{"compound": "LiNbO3-type zinc metagermanate", "system": "copper-on-zinc substitution, 1/8 substitution", "method": "DFT-HSE06", "remark": "doubtful", "calculated widest gap near the Fermi level [eV]": 3.173}
{"compound": "MgHfPtZn", "space_group": "F-43m", "system": "(110) surface, 4.5 Å film", "method": "DFT-HSE06", "calculated band gap [eV]": 0.00}
{"compound": "(100)-oriented Al2GaIn2Sb5 surface", "space_group": "I-4m2", "system": "d_slab = 8.9 Å", "method": "DFT-HSE06", "surface energy [J/m2]": 0.50}
{"compound": "L12 Pt3Sn", "space_group": "Pm-3m", "system": "Au substituting for Sn, 1 in 8", "method": "DFT (LDA)", "density of states within about 0.4 eV of the Fermi level [states/eV per atom]": 0.518}
{"compound": "Ti3GeN", "space_group": "Cmcm", "system": "neutral Ge-on-Ti antisite (15-fold site), 30-atom cell, from the pure elements", "method": "DFT-r2SCAN", "formation energy [eV]": 4.04}
{"compound": "(101)-oriented Ir5Ru4V4 surface", "space_group": "I4/m", "system": "d_slab = 10.5 Å", "method": "r2SCAN+SOC", "remark": "doubtful: it includes the strain energy of another functional's geometry", "surface energy [J/m2]": 3.19}
{"compound": "NbCoGe2", "space_group": "P4/nmm", "method": "MACE-MPA-0 (machine-learned potential)", "bulk modulus [GPa]": 171}
{"compound": "W4Nb5", "space_group": "I4/mmm", "system": "hafnium-on-niobium substitution (8-fold site), 1/15 substitution", "method": "DFT-HSE06", "density of states within about 0.4 eV of the Fermi level [states/eV per atom]": 0.705}
{"compound": "Ga8Pd6Mg", "space_group": "R-3", "method": "DFT-r2SCAN", "lattice constant a [Å]": 7.410, "lattice constant c [Å]": 15.47, "density [g/cm³]": 8.267, "mean distance to the nearest neighbour [Å]": 2.528, "shortest distance between two atoms [Å]": 2.512}
{"compound": "MoV2TiN4", "space_group": "P3m1", "system": "neutral missing nitrogen atom (next to 3 Mo and 3 V), cell size N_atoms = 32", "method": "DFT-r2SCAN", "mean outward shift of the defect site's first shell of neighbours [Å]": 0.040, "largest shift of a host atom [Å]": 0.082}
{"compound": "Y2Sc2CSn2", "space_group": "I4/mmm", "system": "(100) surface, 11.2 Å film", "method": "DFT-HSE06", "calculated band gap [eV]": 0.00}
{"compound": "ZrV2B2", "space_group": "I4/mmm", "system": "Nb substituting for V, 1 in 10", "method": "DFT-PBEsol", "density of states within about 0.4 eV of the Fermi level [states/eV per atom]": 0.507}
{"compound": "chalcopyrite ZnSiP2", "space_group": "I-42d", "method": "DFT-HSE06", "lattice constant a [Å]": 5.403, "lattice constant c [Å]": 10.46, "density [g/cm³]": 3.379, "mean distance to the nearest neighbour [Å]": 2.286, "mean distance from Si to its 4 nearest neighbours [Å]": 2.254, "experimental value": "a = 5.4, c = 10.441 Å (chalcopyrite, 298 K), density 3.39 g/cm³ (X-ray)"}
{"compound": "InCuTiMg", "system": "slab model of the (110) surface, ca. 11 Å thick, outermost indium exchanged for aluminum", "method": "HSEsol", "net magnetic moment [μB/atom]": 0.31}
{"compound": "Cu3MgBa2As4", "space_group": "P-4m2", "system": "neutral missing copper atom (5-fold site), 30 atoms per supercell, pure elements as reference", "method": "DFT-HSE06", "remark": "doubtful: it includes the strain energy of another functional's geometry", "formation energy [eV]": 0.88}
{"compound": "In2AlPAs2", "space_group": "P1", "method": "DFT-HSE06", "calculated widest gap near the Fermi level [eV]": 1.426, "calculated gap between filled and empty levels [eV]": 1.426}
{"compound": "Co4ZnGa3", "space_group": "R-3m", "system": "(10-10) surface, 3.5 Å film", "method": "DFT-PBEsol", "mean distance to the nearest neighbour [Å]": 2.332, "distance between the film's outermost nuclei [Å]": 4.064, "shortest distance between two atoms [Å]": 2.288}
{"compound": "Mo3WS2Te6", "space_group": "Cm", "system": "neutral missing tellurium atom (site 5 of 6), 24 atoms per supercell, pure elements as reference", "method": "revTPSS", "remark": "doubtful: it includes the strain energy of another functional's geometry", "formation energy [eV]": 2.98}
{"compound": "VHf5C2N4", "space_group": "P3m1", "system": "neutral missing nitrogen atom (site 4 of 4), 48 atoms per supercell, pure elements as reference", "method": "DFT-PBEsol", "formation energy [eV]": 1.91}
{"compound": "GdHg", "system": "(110) film, about 13 Å thick, with La for the outermost Gd", "method": "DFT-PBEsol", "density of states within about 0.2 eV of the Fermi level [states/eV per atom]": 1.143, "spin polarisation near the Fermi level [%]": 6.00, "largest spin moment on one atom [μB]": 7.205}
{"compound": "chalcopyrite magnesium germanium arsenide", "system": "silicon-on-germanium substitution, 1/8 substitution", "method": "B3LYP", "calculated widest gap near the Fermi level [eV]": 1.592, "calculated gap between filled and empty levels [eV]": 1.592}
{"compound": "ScNaK2F6", "system": "slab model of the (100) surface, ca. 12 Å thick, outermost fluorine exchanged for hydrogen", "method": "DFT-HSE06", "ionization energy [eV]": 5.47}
{"compound": "(11-20)-oriented AlPtBa2 surface", "space_group": "R3m", "system": "d_slab = 8.9 Å", "method": "DFT-HSE06", "calculated band gap [eV]": 0.00}
{"compound": "Ga3InSe4", "space_group": "P2/m", "system": "2D sheet, thickness 1 layer", "method": "r2SCAN+D3(BJ)", "remark": "doubtful", "ionization energy [eV]": 6.15}
{"compound": "Ga9Ir2Ba", "space_group": "P6/mmm", "system": "neutral missing iridium atom, 24 atoms per supercell, pure elements as reference", "method": "MS-B86bl", "remark": "doubtful: it includes the strain energy of another functional's geometry", "formation energy [eV]": 2.04}
{"compound": "Nb5As4", "space_group": "I4/m", "system": "V substituting for Nb (12-fold site), 1 in 15", "method": "DFT-r2SCAN", "substitution energy [eV]": 0.26}
{"compound": "BaSrGeSe4", "space_group": "P21/m", "system": "Te substituting for Se (site 2 of 3), 1 in 16", "method": "DFT-HSE06", "calculated widest gap near the Fermi level [eV]": 2.418, "calculated gap between filled and empty levels [eV]": 2.418}
{"compound": "FeZr6As2", "space_group": "P-62m", "method": "r2SCAN+rVV10", "volume [Å³/atom]": 19.2}
{"compound": "TaMo3Rh2Co2", "space_group": "Fmm2", "method": "PET-OMat-S (machine-learned potential)", "shear modulus (Hill average) [GPa]": 89.91, "Young's modulus (Hill average) [GPa]": 239.7, "highest zone-centre vibration of the computed cell [cm⁻¹]": 251.3, "energy of mixing from Mo2RhCo and Ta2RhCo in the Pmmm structure [meV/atom]": -5.658, "Poisson's ratio (Hill average)": 0.333, "longitudinal speed of sound in a polycrystal [km/s]": 5.558}
{"compound": "SnPtBaGe2", "space_group": "I4mm", "system": "neutral germanium antisite on the platinum site, cell size N_atoms = 25", "method": "DFT-HSE06", "density of states within about 0.4 eV of the Fermi level [states/eV per atom]": 0.283}
{"compound": "tin sesquiselenide", "space_group": "R-3m", "system": "neutral missing selenium atom (3-fold site), supercell of 35 atoms, under tin-rich conditions", "method": "HSE06+D3(BJ)", "remark": "doubtful: it includes the strain energy of another functional's geometry", "formation energy [eV]": 0.54}
{"compound": "InAl2P3", "space_group": "Cc", "method": "GFN1-xTB (tight binding)", "shear modulus (Hill average) [GPa]": 32.39, "Young's modulus (Hill average) [GPa]": 84.09, "Poisson's ratio (Hill average)": 0.298, "Vickers hardness (empirical estimate) [GPa]": 4.891, "longitudinal speed of sound in a polycrystal [km/s]": 5.975, "transverse speed of sound in a polycrystal [km/s]": 3.204}